Within r²SCAN+rVV10, Cs2AgBiCl6 double perovskite in Fm-3m is found to have a distance to the next valence band of 0.66 eV. Cs2 F6 Sc1 Tl1 in Fm3̄m, #225 was studied in r2SCAN, where its distance to the next valence band equals 1.84 eV. Within r2SCAN, barium lutetium tantalate (Ba₂LuTaO₆) in Fm3̄m, #225 is found to have a distance to the next valence band of 0.00 eV. Within r2SCAN, F4 H2 O2 Zn3 in Pnnm, #58 is found to have a distance to the next valence band of 0.00 eV. B6 C1 Li1 in Amm2, #38 was studied in r2SCAN, where its distance to the next valence band equals 0.10 eV. Within r²SCAN+rVV10, C₇H₄BrN in P2₁/c, #14 is found to have a distance to the next valence band of 0.00 eV. Ag9BS6 in P1 was studied in r2SCAN, where its distance to the next valence band equals 0.03 eV. Within r²SCAN+rVV10, BiCuP2Se6 in R-3 is found to have a distance to the next valence band of 0.00 eV. Within r²SCAN+rVV10, Cs2 O3 Sn2 in I2₁3, #199 is found to have a distance to the next valence band of 1.34 eV. Within r²SCAN+rVV10, Br1 Ca1 Cl2 Na1 in P2₁/m, #11 is found to have a distance to the next valence band of 0.00 eV. C₁₀H₁₈MgN₁₂O₆ in P1̄, #2 was studied in r²SCAN+rVV10, where its distance to the next valence band equals 0.05 eV. Within r2SCAN, Ag1 F6 In1 Zn1 in P3̄1c, #163 is found to have a distance to the next valence band of 0.00 eV. CuZnAuO4 in Imma was studied in r2SCAN, where its distance to the next valence band equals 0.09 eV. Within r²SCAN+rVV10, Au1 Cl4 P1 in P2₁/c, #14 is found to have a distance to the next valence band of 0.00 eV. Within r2SCAN, K3Sm(BO3)2 in Pnma is found to have a distance to the next valence band of 0.00 eV. Within r²SCAN+rVV10, C₁₄H₁₆AlNS₂ in P1̄, #2 is found to have a distance to the next valence band of 0.00 eV. Within r2SCAN, Bi2Pt2O7 in Fd-3m is found to have a distance to the next valence band of 0.00 eV. barium indate (Ba₂In₂O₅) in Pmm2, #25 was studied in r2SCAN, where its distance to the next valence band equals 0.59 eV. Mg2CdBr6·12H2O in R-3 was studied in r²SCAN+rVV10, where its distance to the next valence band equals 0.00 eV. C₁₄H₉Cl₂NO₅ in P1̄, #2 was studied in r²SCAN+rVV10, where its distance to the next valence band equals 0.00 eV. La7 Nb3 O30 W4 in P1̄, #2 was studied in r2SCAN, where its distance to the next valence band equals 0.01 eV. Within r2SCAN, Nb1 Ni2 Sn2 Y1 in Pmn2₁, #31 is found to have a distance to the next valence band of 0.00 eV. NaGeTaO5 in C2/c was studied in r2SCAN, where its distance to the next valence band equals 0.01 eV. B1 Cd1 F6 Na1 in C2, #5 was studied in r2SCAN, where its distance to the next valence band equals 0.66 eV.